Computed values

hexagonal WSi2 in P6222, Sb substituting for Si, 1 in 18 by DFT-HSE06 (remark: doubtful: it includes the strain energy of another functional's geometry) -> substitution energy 3.61 eV
PdNiGe in P4/nmm, substitutional arsenic on the germanium site, 1-in-8 replacement by vdW-DF3-opt1 -> substitution energy 0.56 eV
Ba<sub>2</sub>CuZnO<sub>4</sub> in P4/mmm, substitutional lithium on the copper site, 1-in-4 replacement by MACE-MPA-0 (machine-learned potential) -> substitution energy -1.91 eV
Hf3ZrCN2 in R3m, P substituting for N (next to 6 Hf), 1 in 8 by DFT-r2SCAN (remark: doubtful) -> substitution energy 2.44 eV
Sr3SiO5 in P4/ncc, Re substituting for Sr (6-fold site), 1 in 12 by MS-PBEl (remark: doubtful: it includes the strain energy of another functional's geometry) -> substitution energy 8.44 eV
rocksalt manganese mononitride in Fm-3m, substitutional lead on the manganese site, 1-in-16 replacement by MACE-MPA-0 (machine-learned potential) (remark: not the ground state) -> substitution energy 4.40 eV
kesterite copper zinc tin sulphide, substitutional gold on the tin site, 1-in-4 replacement by optB86b-vdW (remark: doubtful: it includes the strain energy of another functional's geometry) -> substitution energy 1.97 eV
Y<sub>5</sub>Si<sub>3</sub> in P6<sub>3</sub>/mcm, substitutional strontium on the yttrium site (15-fold site), 1-in-20 replacement by DFT-HSE06 -> substitution energy 1.22 eV